InMnF3 (#40)
functional: HSEsol
remark: not the ground state
computed bandgap: 3.15 eV

Ag3PTe4 (Pmn21)
functional: GAM
computed bandgap: 0.19 eV